Computed values

At the DFT (r2SCAN) level, ScAlF6 (space group R-3) shows a volume of 13.0 Å³ per atom.
At the DFT (r2SCAN) level, TcMo2TaSc17O36 (space group P1) shows a volume of 11.2 Å³ per atom.
According to DFT (r2SCAN), Rb3YTeO6 (space group R-3c) has a volume of 18.4 Å³ per atom.
At the DFT (r2SCAN) level, Nb4O11 (space group P1) shows a volume of 11.7 Å³ per atom.